HSEsol run on NbTaLi₂O₆ in C2/m (remark: doubtful: it includes the strain energy of another functional's geometry) finished: total energy with respect to the C2-ordered phase = -0.563 meV atom⁻¹
PBE run on Nb₄AsP₃ in Cc, ordered Cc structure with 38% unlike-atom pairs (remark: doubtful: it includes the strain energy of another functional's geometry) finished: total energy with respect to the C2-ordered phase = -5.375 meV atom⁻¹
PBE run on Ti₂ScLuO₇ in C2/m (remark: doubtful: it includes the strain energy of another functional's geometry) finished: total energy with respect to the C2-ordered phase = -1.988 meV atom⁻¹
PBE run on Nb₃TaP₄ in Cc, ordered Cc structure with 50% unlike-atom pairs finished: total energy with respect to the C2-ordered phase = 0.115 meV atom⁻¹
PBE run on NbTaP₂ in Imm2 finished: total energy with respect to the C2-ordered phase = -0.544 meV atom⁻¹
LDA run on Ag2Ga2SeS3 in P1, P1 order with 50% unlike pairs (remark: doubtful: it includes the strain energy of another functional's geometry) finished: total energy with respect to the C2-ordered phase = 140.7 meV atom⁻¹
LDA run on Zn₅Mg₃O₈ in Amm2 (remark: doubtful: it includes the strain energy of another functional's geometry) finished: total energy with respect to the C2-ordered phase = 2.408 meV atom⁻¹